DFT results

r²SCAN predicts that cubic Sn2Co21B6 (Fm-3m) has a highest lattice vibrational frequency of 566 cm-1 and a maximum phonon gap of 111 cm-1.